Computed values

tetragonal ScIr2In in P4/mmm, tetragonal was studied in PBEsol, where its resistivity at 300 K equals 9.7 μΩ cm.
TaIrZn in Imm2 was studied in PBEsol, where its resistivity at 300 K equals 44.1 μΩ cm.
Hf2VNbN4 in P3m1 was studied in r²SCAN, where its resistivity at 300 K equals 90.2 μΩ cm.
Within PBEsol, orthorhombic Ni2AgIn3 in Cmmm, orthorhombic is found to have a resistivity at 300 K of 10.3 μΩ cm.
tetragonal Ca4GeP in P4/mmm, tetragonal was studied in r²SCAN, where its resistivity at 300 K equals 54.5 μΩ cm.
Within r²SCAN, rhombohedral Hf2SnN in R3m, rhombohedral is found to have a resistivity at 300 K of 18.4 μΩ cm.
Within r²SCAN, trigonal VTaNb in P3m1, trigonal is found to have a resistivity at 300 K of 41.1 μΩ cm.
Within r²SCAN, tetragonal CuGaZn in P4/nmm, tetragonal (at the lattice parameters of CuGaAl) is found to have a resistivity at 300 K of 6.6 μΩ cm.
Within PBEsol, Pt5InSi in P4/mmm is found to have a resistivity at 300 K of 17.2 μΩ cm.
tetragonal W2NbAl in P42/mmc, tetragonal was studied in r²SCAN, where its resistivity at 300 K equals 52.9 μΩ cm.
cubic MgPtAs in F-43m, cubic was studied in r²SCAN, where its resistivity at 300 K equals 28.3 μΩ cm.
tetragonal CaPd2PSi in I4mm, tetragonal (at the lattice parameters of CaPd2PAs) was studied in PBEsol, where its resistivity at 300 K equals 29.3 μΩ cm.